Calculated properties

Within RPBE-D3//r2SCAN+rVV10, H2 on the unhydroxylated, clean rutile SnO2(110) slab (non-dissociative adsorption, θ = 0.78 nm⁻²) (remark: depends on the slab's thickness; at best metastable, as a reacted form is lower in r2SCAN+rVV10) is found to have an adsorption energy (negative if bound) of -0.13 eV. Within DFT-r2SCAN, Mg incorporated on the Si sublattice in 3C-SiC (M_tot = 2 μ_B at q = 0, M_tot = 1 μ_B at q = -1) (remark: such barriers missed their lab check, and real ones can be far lower) is found to have a Marcus hole-capture barrier, q = -1 of 0.15 eV. the reaction SiH2I* → SiHI* + H* on Co/Si-terminated CoSi2(110) was studied in harmonic transition-state theory on r2SCAN+rVV10//rev-vdW-DF2 (remark: the same calculation in rev-vdW-DF2 missed its lab check on barriers), where its decadic logarithm of the forward rate coefficient in s⁻¹ at 200 °C equals 12.8, its decadic logarithm of the forward rate coefficient in s⁻¹ at 300 °C equals 12.8, its decadic logarithm of the forward rate coefficient in s⁻¹ at 400 °C equals 12.8 and its log10 of the reverse reaction rate per site in s⁻¹ at unit coverages and 300 °C equals 11.7. Within rev-vdW-DF2, subsurface N_i in Ru(10-10) (N adlayer at 10.1 at./nm² (7 at./cell), most weakly held atom buried at its energetically preferred site 2.15–4.3 Å down, rest of the layer still on the surface) is found to have a N vibrational frequency (lowest of three modes, frozen lattice) of 361 cm^-1, a N vib. freq. (fixed host, 2nd highest of 3 modes) of 545 cm^-1 and a largest of the three nitrogen vibration frequencies in the rigid-lattice approximation of 558 cm^-1. Within TASK on r2SCAN+rVV10 geometries, an orthorhombic (Pca2_1) Hf0.5Zr0.5O2(001) ferroelectric capacitor with O-terminated IrO2(100) electrodes at zero bias (8 cation planes thick, ordered alloy, rutile IrO2 strained to fit the film, abrupt single-domain model, polarization counted from cubic fluorite, with 1/2 O removed and 1/2 F added for each outermost cation at its top interface) (remark: not checked against measurements; an electrode reconstructed) is found to have a difference in average electron barrier height of the two interfaces (polarization up minus down) of 0.60 eV. Within B2GP-PLYP-D3(BJ)//ωB97X-D3(BJ), the gas-phase dissociative electron attachment e⁻ + VCp(OH) → VCp + OH⁻ (remark: not checked against measurements) is found to have a thermodynamic threshold energy at 0 K of 3.70 eV. Within PBEsol on HSE06 geometries, Ga incorporated on the Zr sublattice complexed with Hf incorporated on the Zr sublattice in monoclinic ZrO2 (charge 0, spin 1/2, about C1 symmetry, nucleus: Zr with 7 O at 2.05 to 2.29 Å, 2.29 Å from the atom with the most spin) (remark: a lower, rearranged state exists) is found to have a ⁹¹Zr quadrupole coupling constant C_Q of -32.0 MHz and an integrated spin magnetization in the atom's Voronoi volume of -0.012 electrons. Within DFT-r2SCAN, an O atom (bonded to 3 Ga; 3.33 Å from the defect) at an O vacancy holding one H (charge +1; as H on metal; the missing O was bonded to 3 Ga; nearest metals Ga at 1.9 Å, Ga at 2.0 Å, Ga at 2.4 Å, Ga at 2.8 Å and Ga at 3.6 Å) in amorphous Ga2O3 (remark: not checked against measurements; a learned potential made the glass; without the cell's charged background, about 0.2 eV higher per unit of positive charge; with the core hole its sign may differ) is found to have an initial-state O 1s binding energy relative to the average for oxygen in the defect-free film of 0.56 eV and an initial-state O 1s core-level shift (CLS) from the same atom's binding energy in the pristine structure of 0.03 eV.